Computed values

Formula & Symmetry & System & Theory & Remark & Result \\
\hline
β-Si$_3$N$_4$ & - & substitutional K impurity at the Si site, q = -3, K relaxed off-site to a vacancy–interstitial-like geometry, no electron–phonon scattering, defect density 1e20 cm⁻³, isotropic average & HSE06 (partly with r²SCAN force constants) + T-matrix and Boltzmann transport & the same calculation in r2SCAN missed its lab check on dopants that give free carriers; the defect's scattering is probably a little low; this method makes the pure crystal's conductivity far too high; a defect's relative effect may be much too large; rough, as a distortion around the defect is nearly unstable & relative lowering of the 300 K lattice thermal conductivity 63 % \\
α-Ga$_2$O$_3$ & R$\bar{3}$c, #167 & substitutional Cu impurity at the Ga site, charge state 0, 2 unpaired spins, defect concentration 1e20 cm⁻³, isotropic average & r²SCAN + T-matrix and Boltzmann transport & this method missed its lab check; leaves out scattering by the defect's spin or reorientation & relative lowering of the 300 K lattice thermal conductivity 1.3 %; added lattice thermal resistivity Δ(1/κ$_L$) at 300 K 0.81 m K/kW \\
AlN & - & substitutional C impurity at the N site, q = +5, C relaxed off-site to a vacancy–interstitial-like geometry, no electron–phonon scattering, defect density 1e20 cm⁻³, isotropic average & PBEsol (partly with r²SCAN force constants) + T-matrix and Boltzmann transport & the same calculation in r2SCAN missed its lab check on dopants that give free carriers; the defect's scattering is probably a little low & relative lowering of the 300 K lattice thermal conductivity 73 %; added lattice thermal resistivity Δ(1/κ$_L$) at 300 K 8.6 m K/kW \\